Simulation summary

When a Ga$_\text{Pt}$ center in triclinic Ir$_7$Pt (No. 2) (1 in 4) is calculated with GGA-PBE, the length of lattice vector a is 2.745 Å, the lattice constant b is 4.750 Å, the length of lattice vector c is 9.099 Å, the mean distance between the dopant and its 12 nearest neighbours is 2.741 Å and the ΔV$_{atom}$/V$_{atom}$ is -0.219 %.

When the (10$\bar{1}$0) face of hexagonal CdSe (14.9 Å film) is calculated with rSCAN, the conduction band minimum below the vacuum level is 4.5 eV. In the lab, CdSe (hexagonal, P63mc) shows an electron affinity of 4.95 eV.

We ran r²SCAN on the (100) face of monoclinic Sr$_4$CuCoN$_4$ (No. 12) (12.4 Å film) and found that its mean NN distance is 2.095 Å, its film thickness t from the outermost nuclear positions is 10.10 Å and its smallest interatomic separation is 1.666 Å.

When a sheet of BiSb3Se4Te2 (Pm) (1 layer) is calculated with PBE+D3(BJ), the conduction band minimum below the vacuum level is 4.6 eV.

When a neutral N$_\text{i}$ center in tetragonal Ti$_2$HfCN$_2$ (No. 139) (30-atom cell) is calculated with SCAN, the density of states within about 0.4 eV of the Fermi energy is 0.289 states/eV per atom.

We ran GGA-PBEsol on the (11$\bar{2}$0) face of rhombohedral CoAg (No. 166) (4.0 Å film) and found that its work function is 4.5 eV.

When the (100) face of orthorhombic Na$_2$PdAs$_2$ (No. 63) (6.0 Å film) is calculated with GGA-PBEsol (remark: doubtful: it includes the strain energy of another functional's geometry), the surface energy is 0.2 J/m2.

We ran EAM (force field) on trigonal MoAu$_5$ (No. 164) and found that its compression modulus is 155 GPa.

When the (010) face of orthorhombic NiSi (No. 59) (11.4 Å film) is calculated with GGA-PBEsol, the work function is 5.0 eV. When NiSi (Pnma) is measured, the work function is 4.7 eV.

When trigonal ZrSi$_7$C$_8$ (No. 156) is calculated with PET-OMat-S (machine-learned potential) (remark: doubtful: the cell and its end members may not have kept one structure), the excess enthalpy over a mechanical mixture of P63mc SiC and P63mc ZrC is 164.4 meV per atom.

When the (010) face of monoclinic NaOH (5.1 Å film) is calculated with GGA-PBEsol, the film thickness t from the outermost nuclear positions is 4.598 Å and the smallest interatomic separation is 0.974 Å.

When the (11-20) surface of NaLiCl2 (R-3m) (7.5 Å film) is calculated with r²SCAN, the ionization energy is 6.9 eV.

We ran MACE-MPA-0 (machine-learned potential) on the (001) face of cubic YbTe (No. 225) (6.2 Å film) and found that its surface energy is 0.4 J/m2.

When monoclinic ordered AlP$_{0.375}$As$_{0.25}$Sb$_{0.375}$ (No. 6) is calculated with PET-OMAD-S (machine-learned potential), the speed of sound (shear waves, polycrystal) is 3.080 km s⁻¹ and the θ$_D$ from the mean sound velocity is 353.9 K.

When Zn substituting for In in Pt5InP (P4/mmm) (1 in 4) is calculated with GGA-PBEsol, the density of states within about 0.4 eV of the Fermi energy is 0.277 states/eV per atom.

We ran GGA-PBEsol on the (100) face of orthorhombic AgCuNiSn (No. 31) (8.7 Å film) and found that its surface energy is 1.1 J/m2.

We ran LDA on a sheet of MnFeCl4 (C2/m) (2 layers) and found that its work function is 5.6 eV.

When the (110) face of tetragonal MgIn (No. 123) (6.9 Å film) is calculated with GGA-PBEsol, the density of states within about 0.2 eV of the Fermi energy is 0.608 states/eV per atom.

We ran WC on a neutral V$_\text{Nb}$ center in trigonal HfNbCN (No. 156) (36-atom cell) and found that its density of states within about 0.4 eV of the Fermi energy is 0.239 states/eV per atom.

We ran r²SCAN+D3(BJ) on TiMoS4 (R3m) and found that its density of states within about 0.4 eV of the Fermi energy is 0.272 states/eV per atom.

We ran PET-OMat-S (machine-learned potential) on orthorhombic CsKTe$_3$ (No. 36) and found that its lowest optical-branch frequency at the BZ center (negative for an imaginary mode) is 23.45 1/cm.

We ran PET-MAD-S 1.6 (machine-learned potential) on monoclinic Mg$_5$AlIn (No. 12) and found that its Voigt–Reuss–Hill shear modulus is 24.46 GPa, its modulus of elasticity (Hill average) is 62.03 GPa, its highest Γ-point phonon frequency of the simulation cell is 308.3 1/cm, its ν$_H$ is 0.268, its longitudinal sound speed in the polycrystalline material is 5.212 km s⁻¹ and its speed of sound (shear waves, polycrystal) is 2.934 km s⁻¹.

We ran PW91 on rhombohedral Ti$_2$CN (No. 166) (remark: doubtful: it includes the strain energy of another functional's geometry) and found that its enthalpy of formation is -1.5 eV/atom.

We ran GGA-PBE on the (11$\bar{2}$0) face of rhombohedral ordered In$_{0.2}$Ga$_{0.8}$Sb (No. 160) (4.5 Å film) and found that its mean NN distance is 2.668 Å, its film thickness t from the outermost nuclear positions is 3.164 Å and its smallest interatomic separation is 2.645 Å.